{"formula": "hexagonal Ti₂TaCu₆(112̄0)", "sg": "No. 191", "case": "thickness t = 10.9 Å", "xc": "HSE06", "theoretical E_gap [eV]": 0.00}
{"formula": "orthorhombic NbNi₂(100)", "sg": "No. 63", "case": "thickness t = 7.8 Å", "xc": "HSEsol", "theoretical E_gap [eV]": 0.00}
{"formula": "CsLaTe2", "sg": "R3m", "case": "(11-20) surface, 9.3 Å film", "xc": "PBEsol+D3(BJ)", "theoretical E_gap [eV]": 1.73}
{"formula": "rhombohedral Ca₄MgTe₅(112̄0)", "sg": "No. 166", "case": "thickness t = 6.6 Å", "xc": "HSE06", "theoretical E_gap [eV]": 1.59}
{"formula": "tetragonal Fe₄Ir", "sg": "No. 87", "xc": "r²SCAN", "theoretical E_gap [eV]": 0.00}
{"formula": "trigonal RaSr₂S₃(101̄0)", "sg": "No. 164", "case": "thickness t = 11.3 Å", "xc": "HSE06", "theoretical E_gap [eV]": 1.39}
{"formula": "Rb2AgNbSe4", "sg": "Fddd", "case": "(100) surface, 6.0 Å film", "xc": "HSE06", "theoretical E_gap [eV]": 1.06}
{"formula": "tetragonal ordered Cd₀.₂Zn₀.₈Te(100)", "sg": "No. 82", "case": "thickness t = 14.6 Å", "xc": "HSE06", "theoretical E_gap [eV]": 1.99}
{"formula": "Au6Ag5Ge", "sg": "Immm", "case": "(001) surface, 6.1 Å film", "xc": "r²SCAN", "theoretical E_gap [eV]": 0.00}
{"formula": "rhombohedral ordered GaSe₀.₅S₀.₅", "sg": "No. 160", "case": "nanosheet, N = 2 layers", "xc": "PBEsol+D3(BJ)+SOC", "theoretical E_gap [eV]": 1.71}
{"formula": "tetragonal Sr₂Ti₂AsSbOF₂(100)", "sg": "No. 107", "case": "thickness t = 8.1 Å", "xc": "HISS+SOC", "theoretical E_gap [eV]": 0.18}
{"formula": "monoclinic InGa₃P₃As", "sg": "No. 6", "xc": "HSE06", "theoretical E_gap [eV]": 1.78}
{"formula": "Sc3ZnAl3Ge2", "sg": "P-62m", "case": "(10-10) surface, 17.6 Å film", "xc": "HSE06", "theoretical E_gap [eV]": 0.00}
{"formula": "tetragonal Nb₂Cu", "sg": "No. 140", "xc": "HSE06", "theoretical E_gap [eV]": 0.00}
{"formula": "tetragonal HfPt₂Si₂(100)", "sg": "No. 139", "case": "thickness t = 7.9 Å", "xc": "HSE06", "theoretical E_gap [eV]": 0.00}
{"formula": "tetragonal La₂Pd₄P₃(100)", "sg": "No. 119", "case": "thickness t = 8.3 Å", "xc": "BLYP", "theoretical E_gap [eV]": 0.00}
{"formula": "CdI2-type VBr2", "sg": "P-3m1", "xc": "MS0", "remark": "not the ground state; doubtful: the k-points may have missed a band edge, or a crossing of bands", "theoretical E_gap [eV]": 2.63}
{"formula": "monoclinic Fr₂Na₃I₅", "sg": "No. 12", "xc": "HSE06", "theoretical E_gap [eV]": 4.40}
{"formula": "trigonal In₂Al₂PAs₃", "sg": "No. 156", "xc": "HSE06", "theoretical E_gap [eV]": 1.37}
{"formula": "monoclinic Sr₂Ag(001)", "sg": "No. 12", "case": "thickness t = 22.5 Å", "xc": "BEEF-vdW", "theoretical E_gap [eV]": 0.00}
{"formula": "Ta₂W₃Mo₂", "case": "(101̄1) surface slab, thickness ≈ 11 Å, indices referred to the ordered cell, Nb substituted for the outermost Ta", "xc": "HSE06", "theoretical E_gap [eV]": 0.00}
{"formula": "tetragonal CoNbGe₂", "sg": "No. 129", "xc": "HSE06", "theoretical E_gap [eV]": 0.00}
{"formula": "Pd3Sn4", "sg": "R-3m", "case": "(10-11) surface, 11.0 Å film", "xc": "PBEsol", "theoretical E_gap [eV]": 0.00}
{"formula": "LaAuGe", "sg": "P-6m2", "case": "(11-20) surface, 6.6 Å film", "xc": "HSE06", "theoretical E_gap [eV]": 0.00}